## Ni4Rh4Pt (I4/mmm)
r²SCAN results
reflectance at a wavelength of 450 nm: 70 %
reflectance at a wavelength of 550 nm: 72 %
reflectance at a wavelength of 633 nm: 72 %
reflectance at a wavelength of 650 nm: 72 %

## Zr₅Ru₄Pd (P4/mmm, #123)
r²SCAN results
reflectance at a wavelength of 450 nm: 45 %
reflectance at a wavelength of 550 nm: 48 %
reflectance at a wavelength of 633 nm: 53 %
reflectance at a wavelength of 650 nm: 54 %

## Pt2CdSi (Pmmn)
r²SCAN results
reflectance at a wavelength of 450 nm: 52 %
reflectance at a wavelength of 550 nm: 52 %
reflectance at a wavelength of 633 nm: 51 %
reflectance at a wavelength of 650 nm: 52 %

## ScNbRu₂ (Pmma, #51)
r²SCAN results
reflectance at a wavelength of 450 nm: 56 %
reflectance at a wavelength of 550 nm: 57 %
reflectance at a wavelength of 633 nm: 58 %
reflectance at a wavelength of 650 nm: 58 %